Simulation summary

Task: estimate the r2SCAN result for Ni3Pt2Ga2 (C2/m).
Answer: ΔHf -0.32 eV/atom

Task: estimate the r²SCAN+rVV10 result for Cl3CsNa2 (Immm, No. 71).
Answer: E_hull 34 meV/atom, cohesive energy per atom 3.34 eV/atom and mass density 2.75 g/cc

Task: estimate the r2SCAN result for Ca3In2Ga4 (C2/m).
Answer: density of electronic states at εF 0.37 per eV per atom

Task: estimate the r²SCAN+U result for CoNb2O6 (C2/m, No. 12).
Answer: average Co Bader charge 1.48 e, average Nb Bader charge 2.88 e and average O Bader charge -1.21 e